First-principles data

Calculations on ScTa<sub>3</sub>N<sub>4</sub> [Pm-3m] with r2SCAN meta-GGA yield a crystallographic density D<sub>x</sub> of 12.54 g/cm3, an energy relative to competing phases of 284 meV atom⁻¹, a cohesion energy of 7.21 eV per atom and a DOS(E<sub>F</sub>) of 0.38 per eV per atom.
Calculations on the (110) surface of In2TeS4 [I4/m] with r2SCAN meta-GGA yield an E<sub>surf</sub> of 0.25 J m⁻².
Calculations on SiSeS [P2<sub>1</sub>/c] with r2SCAN meta-GGA yield a high-frequency dielectric constant of 4.75.
Calculations on CaAs<sub>2</sub>O<sub>6</sub> (10-12) [P-31m] with r2SCAN meta-GGA yield an E<sub>surf</sub> of 0.95 J m⁻².
With r2SCAN+rVV10, we obtain for CuHg<sub>2</sub>Te<sub>3</sub> [Imm2] a majority-minus-minority spin polarisation of the current of 0.00 %, an rms group velocity of electrons at the Fermi energy of 5.24 10⁵ m/s, an ω<sub>p</sub>,min over all directions of 3.09 eV, a ρ × λ of 26.3 10⁻¹⁶ Ω m², a (ρλ)_min (best transport axis) of 24.7 10⁻¹⁶ Ω m² and a worst-axis ρλ product of 29.3 10⁻¹⁶ Ω m².
With Boltzmann equation in r2SCAN+rVV10, with Al's mass set to 69.7, we obtain for defect chalcopyrite ZnAl<sub>2</sub>Te<sub>4</sub> (temperature: 300, mass of: Al, mass: 69.7) an average lattice thermal conductivity at room temperature (BTE, r2SCAN) with the atomic mass of one element changed of 6.03 W m-1 K-1, a r2SCAN Boltzmann-transport lattice thermal conductivity κ<sub>l</sub> along the best-conducting direction at room temperature after mass substitution on one element of 6.62 W m-1 K-1, a lattice thermal conductivity along the least conductive direction at room temperature (BTE, r2SCAN, one element's atomic mass modified) of 5.74 W m-1 K-1, a ratio of κ<sub>ph</sub> along the most conductive direction to that along the least conductive at room temperature with one element assigned a different mass (Boltzmann transport, r²SCAN meta-GGA) of 1.15, a κ<sub>lat</sub> (avg., isotopically pure, 300 K, r2SCAN-BTE, mass of one element modified) of 6.16 W m-1 K-1 and a mean relative phonon linewidth at room temperature (BTE, r2SCAN, one element's mass changed) of 0.80 %.
Calculations on Ag<sub>2</sub>MgGeTe<sub>4</sub> [I-4] (temperature: 600, bands: hse06, carriers: electrons, doping: 19) with perturbation theory (r2SCAN) yield an electronic dielectric constant supplied to AMSET of 9.9.
With an index that was given by hand, we obtain for Tl<sub>2</sub>Te<sub>3</sub>O<sub>7</sub> [P-1] (gap: HSE06, wavelength: 193, period: 100, width: 30, height: 150) (remark: with an index that was given by hand) a wire grid polarizer contrast ratio at 193 nm of 31.5 dB, a wire-grid transmission for the passed polarisation at 193 nm of 30 %, an optical constant n of the film at a wavelength of 193 nm of 2.01 and an extinction coefficient κ of the film at a wavelength of 193 nm of 1.12.
With r2SCAN meta-GGA, we obtain for ilmenite-type ZnGeO<sub>3</sub> a r2SCAN-BTE κ<sub>l</sub> ∥ a at room temperature of 10.66 W m-1 K-1, a κ<sub>ph</sub>(300 K) parallel to b from the Peierls–Boltzmann equation at the r²SCAN level of 10.66 W m-1 K-1, a lattice contribution to the c-axis thermal conductivity at room temperature from Boltzmann transport theory at the r2SCAN level of 7.15 W m-1 K-1, a phonon mean-free-path at a normalised accumulated thermal conductivity of 0.5 at room temperature (Peierls–Boltzmann equation, r²SCAN) of 43.8 nm, a r2SCAN-BTE orientationally averaged lattice thermal conductivity at room temperature in the isotopically pure limit of 9.66 W m-1 K-1 and a 4-phonon to total scattering rate ratio for heat-carrying modes (phonon BTE, r2SCAN, 300 K) of 10.4 %.
Calculations on Nb<sub>3</sub>SiC [Cmcm] with r2SCAN meta-GGA yield a phonon-limited electrical resistivity at room temperature in the lowest-resistivity direction of 24.74 uOhm cm.
With r2SCAN meta-GGA, we obtain for In<sub>2</sub>SnO<sub>5</sub> (001) [I4<sub>1</sub>/amd] (remark: perhaps lowered by a distortion) an E<sub>surf</sub> of 1.02 J m⁻².
With PBEsol, on the structure from r2SCANh, of the electrons alone, at long wavelengths, we obtain for SrCa3La2Sb2O12 [P1] a n<sub>PBEsol</sub> of 2.034 and a Δn (PBEsol) of 0.028.